Formula; Symmetry; Method; Average volume per atom [A^3/atom]
LaAsO4; I41/amd; HSE06; 15
Ti16Ga7C8Cl; #187; PBEsol; 13
Ta6W7InSb2; P4/mmm; r²SCAN; 19
BaSr16Zn7W8O48; #2; r²SCAN; 13
Ta6W5Sn2; #123; r²SCAN; 18
Li2HgSnTe4; #121; r2SCAN+rVV10; 32
InV6Se8; #147; r²SCAN; 20
Tl2WO6; #13; r2SCAN+rVV10; 13
Ca3V2H4Si2O8; #142; r²SCAN; 11
Ba4CrGeS8; #26; r²SCAN; 27
Li3Cu4Te4; #99; r²SCAN; 20
LiPdH2; #141; r²SCAN; 8